| formula | space group | case | theory | remark | magnetic moment [μB per atom] |
|---|---|---|---|---|---|
| MnSnO3 | R3c | - | LDA+U | not the ground state | 1.0 |
| (010) RuCo5Ni surface | Cm, no. 8 | film thickness 5.1 Å | PBE | - | 1.4 |